DFT results

At the r2SCAN meta-GGA level, BaAuInAl2 intermetallic (I4mm, tetragonal) shows an unsigned quadrupole coupling constant (QCC) of In of 30.4 MHz, a maximum indium nuclear quadrupole resonance (NQR) frequency of 5.06 MHz, an electric field gradient Vzz at Al of 1.60 ×10²¹ V/m², an Al quadrupolar asymmetry parameter ηQ of 0.63, an unsigned quadrupole coupling constant (QCC) of Al of 5.66 MHz and a maximum aluminum nuclear quadrupole resonance (NQR) frequency of 1.59 MHz.
At the r²SCAN+U level, Sr3LaV4O12 (strontium lanthanum vanadium oxide) (I4/m, tetragonal) shows an unsigned quadrupole coupling constant (QCC) of V of 3.68 MHz and a maximum vanadium nuclear quadrupole resonance (NQR) frequency of 0.742 MHz.